{"formula": "MgAu3B", "sg": "Pm-3m, no. 221", "xc": "vdW-DF3-opt1", "remark": "without LO-TO splitting", "highest zone-center phonon [cm⁻¹]": 461}
{"formula": "AgHg2GaS4", "sg": "I-42m, no. 121", "case": "+1% biaxial strain in the (001) plane", "xc": "HSE06", "calculated smallest direct gap [eV]": 1.169, "energy relative to the unstrained cell [meV/atom]": 0.800, "mean in-plane stress, positive in tension [GPa]": 0.534}
{"formula": "V10NiPt", "sg": "P-1, no. 2", "xc": "HSE06", "formation energy [eV per atom]": -0.23}
{"formula": "TiTaP", "sg": "Pmmn", "xc": "MACE-MPA-0 (machine-learned potential)", "remark": "doubtful: it relaxed to a cell whose proportions differ from the given one's by over 8%", "lowest optical phonon at the zone centre (negative if imaginary) [cm⁻¹]": 113.5}
{"formula": "Rb2TeBr3Cl3", "sg": "Cm, no. 8", "xc": "r2SCAN", "density [g/cm³]": 3.571, "mean distance to the nearest neighbour [Å]": 2.822, "lattice constant a [Å]": 10.60, "lattice constant b [Å]": 10.59, "lattice constant c [Å]": 7.518, "β of the conventional cell [°]": 134.7}
{"formula": "Hf4PdAg", "sg": "Cmmm, no. 65", "xc": "MACE-MPA-0 (machine-learned potential)", "remark": "without LO-TO splitting", "highest zone-center phonon [cm⁻¹]": 164}
{"formula": "BaSr7Si16", "sg": "Pm", "xc": "HSE06", "calculated band gap [eV]": 0.93}
{"formula": "Sc2CdSi2", "sg": "P4/mbm", "xc": "PBEsol", "bulk modulus [GPa]": 99}
{"formula": "GaPSe4", "sg": "P-42c, no. 112", "case": "at 0.5 GPa", "xc": "rVV10", "volume [Å³ per atom]": 27.7}
{"formula": "Li2YSbSe4", "sg": "P2/m, no. 10", "xc": "PET-OMAD-S (machine-learned potential)", "formation energy [eV per atom]": -1.18}
{"formula": "GaSCl", "sg": "P21/m", "xc": "LDA", "lowest optical phonon at the zone centre (negative if imaginary) [cm⁻¹]": 65.90}
{"formula": "CrIn4", "sg": "Im-3m, no. 229", "xc": "r2SCAN", "density [g/cm³]": 7.181, "mean distance to the nearest neighbour [Å]": 2.678, "lattice constant a [Å]": 6.184, "mean distance from the In site to its 2 nearest neighbours [Å]": 2.678}
{"formula": "KLa2FeO6", "sg": "R-3", "xc": "r2SCAN", "lowest optical phonon at the zone centre (negative if imaginary) [cm⁻¹]": 123.0}
{"formula": "Cs2RbAuC4N4", "sg": "Cc", "xc": "r2SCAN", "formation energy [eV per atom]": -0.28}
{"formula": "Rb2NaAgTiSe4", "sg": "C222, no. 21", "xc": "rVV10", "hole mass (harmonic mean over directions) [m_e]": 0.873}
{"formula": "Sn6PbSi3", "sg": "R3m, no. 160", "xc": "GFN1-xTB (tight binding)", "lowest optical phonon at the zone centre (negative if imaginary) [cm⁻¹]": 19.58}